Computed values

β-silicon nitride, interstitial N, C1-symmetric defect with net charge -1
functional: r2SCAN
remark: the structure may be metastable in r2SCAN; the defect has a further local mode, which wasn't calculated
d(N–N) at the defect: 1.541 Å
total spin magnetic moment: 0 μB

wurtzite GaN (P63mc), interstitial N, charge -1, Cs symmetry
functional: HSE06 at r2SCAN's lattice
d(N–N) at the defect: 1.437 Å